Calculated properties

crystal, system, theory, remark, result
Cl segregant at the Σ3 (112)[1-10] STGB in bcc Mo, "preferred segregation site, areal solute density 1/0.73 nm⁻²", r2SCAN meta-GGA, -, nearest Mo neighbor distance of the Cl solute 2.42 Å; Bader partial charge of the Cl impurity atom -0.80 e; Voronoi polyhedral volume of the Cl solute atom 16.1 Å^3
Sr/Ta co-doped tetragonal ZrO₂ (P42/nmc) with 3.12% Sr and 6.25% Ta on the cation sites, "zero pressure, one Zr₂₉Ta₂SrO₆₄ SQS", r2SCAN+rVV10, not checked against measurements, average high-frequency dielectric constant ε_∞ 5.09
bare Cu(111), "reaction [C4H8S]H* + RuO4 → [C4H8S]ORuO2(OH)* at a full inhibitor layer of butanethiol (bound by BuSH → C4H9S* + ½ H2; 6.1 per nm²), 1.48 nm² cell", rev-vdW-DF2//r2SCAN+rVV10, "not checked against measurements; an unconfirmed saddle; the adsorbed precursor is ionized, so this holds only at about one per cell", barrier height measured from the adsorbed state 1.28 eV
bare m-ZrO₂(001) with adsorbed H₂S, associative (non-dissociative) adsorption at 0.93 nm⁻², r2SCAN+rVV10, "the surface is metastable, as it has a lower form; at best metastable, as a reacted form is lower in r2SCAN+rVV10", "q_ads (Bader, net) 0.05 e; VL shift upon adsorption -0.29 eV"
bare RuAl(110), "N atom (in C2H6N; bonded to 2 C, and to Al and Ru of the surface) of reacted Sn(NMe2)4 (split into C6H18N3Sn (on Al and Ru) and C2H6N (on Al and Ru)), coverage 1.00 per nm²", r2SCAN on r2SCAN+rVV10 geometries, other products may be lower, "ground-state QTAIM charge of N -1.35 e; N Bader charge (core-hole state, incl. hole charge) -1.26 e; core-hole-induced increase in the adsorbate's Bader electron count (overestimates CT) 0.58"
amorphous InGaZnO₄, "O atom (bonded to 2 In and 2 Zn; 3.89 Å from the defect) at interstitial H (charge +1; as a hydroxyl; nearest metals Zn at 2.2 Å, In at 2.5 Å, In at 2.6 Å, Ga at 2.6 Å and In at 2.7 Å)", LAK on r2SCAN geometries, such values missed their lab check; a learned potential made the glass, C_Q(¹⁷O) -1.58 MHz
"AlMe2Cl adsorbed on TiN(111), with a full layer of O in the places of the next N, and H on one O in three", "coverage 1.08 per nm², intact", r2SCAN+rVV10, an idealized termination, "E_def(surface) 0.38 eV; distortion energy of the adsorbate, E_dist,ads 0.86 eV; ΔE_int of the deformed adsorbate and slab -3.21 eV; nonlocal dispersion component of E_ads -0.42 eV"
"Si(100)-2×1:H, with a single H on every dimer atom", "reaction Si-H* + Mo(MeCp)(CO)2(NO) → Si-Mo(CO)2(NO)* + MeCpH (Mo(MeCp)(CO)2(NO) = dicarbonyl(methylcyclopentadienyl)(nitrosyl)molybdenum), simulation cell cross-section 1.18 nm²", rev-vdW-DF2//r2SCAN+rVV10, not checked against measurements, adsorbed-product state energy with respect to the isolated reactants 0.87 eV; E(separated products) − E(separated reactants) 1.61 eV; energy cost of desorbing the volatile by-product 0.74 eV